Simulation summary

1. cubic RuAl(111)/orthorhombic CuSbS2(001) interface: r2SCAN+rVV10 with HSE06 band edges (remark: this method failed a lab check: a barrier's change between two metals on one substrate) electron barrier 0.49 eV, hole barrier 1.15 eV
2. GaTe on HfS3: r2SCAN+rVV10 binding energy 14.39 meV/Å², spacing 3.658 Å, interface dipole -0.035 eV
3. In in place of Si at the interface of MoSi2(001) on Si(110), 1.59×10¹⁴ per cm²: hybrid DFT (HSE06) (remark: the contact is strongly strained; an idealized interface; the same calculation in r2SCAN failed its lab check) energy relative to the main interface site (in place of Si, in the interior of Si) 1.58 eV, energy relative to the main interface site (in place of Si, in the second atomic layer of Si) 0.97 eV, energy relative to the main interface site (in place of Si, in the first atomic layer of Si) 0.00 eV, energy relative to the main interface site (in place of Si, in the interior of MoSi2) 2.16 eV
4. A15 Cr3Si(110) deposited on cubic ScPtSb(110): r2SCAN+rVV10 shortest distance across 2.50 Å, interface dipole 0.86 eV